Q: What does HSE give for Y<sub>4</sub>N<sub>2</sub>Br<sub>5</sub>Cl (Cm, no. 8) (remark: doubtful: it includes the strain energy of another functional's geometry)?
A: The energy of mixing from Y2NCl3 and Y2NBr3 in the C2/m structure is -1.203 meV/atom.